Si(111) with one H on each top Si atom, etch step (*Si)GeF3 + F2(g) → *SiF + GeF4(g) (F2 breaking the last Ge-Si back bond), 1.15 nm² supercell
functional: r²SCAN+rVV10
zero-point energy correction to the reaction energy, from separated reactants to separated products: 0.06 eV